First-principles data

| compound | space group | case | method | remark | result |
|---|---|---|---|---|---|
| a-InGaZnO (In:Ga:Zn = 2:2:1) | - | O atom (bonded to 2 In and 1 Ga; 2.14 Å from the defect) at interstitial H (charge -1; as a hydroxyl; nearest metals Ga at 2.7 Å, In at 2.7 Å, In at 2.8 Å, In at 2.9 Å and In at 3.1 Å) | r²SCAN | not checked against measurements; a learned potential made the glass; metals trap two of the electrons, and in HSE06 such forms are almost never as stable as charge +1; without the cell's charged background, about 0.2 eV higher per unit of positive charge; with the core hole its sign may differ | initial-state oxygen 1s core-electron binding energy minus its mean value in the film without defects 0.40 eV; initial-state O 1s core-level binding energy shift relative to the same atom in the defect-free structure 0.31 eV |
| Si-O bond breaking by HCl(aq) in SiO2 modeled as a Si(OSiH3)2(OH)-OSiH3 cluster | - | direct reaction with 1 M pre-associated etchant without forming an adduct, 3 extra explicit solvent waters | LC-ωPBE-D3(BJ)/SMD//B3LYP-D4 | this method missed its lab check | Δ‡G at 25 °C (greatest increase from the reactants or any preceding local minimum) 89.5 kJ/mol; base-10 logarithm of the per-bond Eyring rate in s⁻¹ at 25 °C and a pre-associated etchant concentration of 1 mol L⁻¹ -2.9 |
| W | Im-3m, no. 229 | under uniaxial compression along [111], all other stress components relaxed | r²SCAN | - | effective elastic modulus of the slowest sound wave at a compressive strain of 12% 79.5 GPa; effective elastic modulus of the slowest sound wave at a compressive strain of 16% 28.2 GPa |
| amorphous MoO3 with 4.1 OH per nm² (a model of molybdenum's native oxide) | - | reaction Ru(EtCp)(NC4H4) → C11H12NRu* + H* (by C-H scission; Ru(EtCp)(NC4H4) = (ethylcyclopentadienyl)(pyrrolyl)ruthenium), 1.46 nm² cell | r²SCAN+rVV10 | not checked against measurements; one patch of a glass that a learned potential made | adsorbed-product state energy with respect to the isolated reactants -0.99 eV |
| a-InGaZnO (In:Ga:Zn = 2:1:1) | - | Zn atom (neighbours O at 1.93, 1.95, 2.01 and 2.17 Å; nearest metal In at 2.97 Å; 2.18 Å from the defect) at an O vacancy (charge +1; the missing O was bonded to 3 In and 1 Zn; nearest metals In at 2.1 Å, Zn at 2.2 Å, In at 2.3 Å, In at 2.5 Å and Ga at 3.3 Å) | r²SCAN | not checked against measurements; a learned potential made the glass; it may ionize in a larger cell; the isotropic part lacks core polarization; this form is never the stable one in HSE06 | a_iso(⁶⁷Zn) 36.5 MHz; ⁶⁷Zn HFC tensor principal value of least magnitude 35.0 MHz; intermediate-magnitude principal value of the ⁶⁷Zn hyperfine tensor 35.3 MHz; largest-magnitude ⁶⁷Zn A-tensor principal component 39.1 MHz |
| outward diffusion of S at the Al(111) surface | - | 2.0 S atoms/nm², from its most stable site up to 2.15 Å deep to that on the surface | rev-vdW-DF2 | not checked against measurements; a host atom moved far off its site | overall energy barrier without zero-point correction 0.11 eV; ZPE correction to the activation energy -0.02 eV; pre-exponential factor at 300 °C 8.4e+12 s⁻¹ |
| monoclinic HfO2 | P21/c | C on O's site next to C on O's site, charge 0, on the O site with 4 Hf at 2.14 to 2.25 Å and the O site with 3 Hf at 2.04 to 2.14 Å, atom: C with 1 C at 1.39 Å and 4 Hf at 2.14 to 2.49 Å, part of the defect | r²SCAN | - | ground-state q_Bader(C) -1.16 e |
| alpha-quartz SiO2 | P3221 | Cr on Si's site, with the pure elements as reservoirs | HSE | a hybrid suits this metal reservoir poorly; not checked against measurements | defect formation energy ΔHD,q (q = -2, EF = EV) 15.78 eV |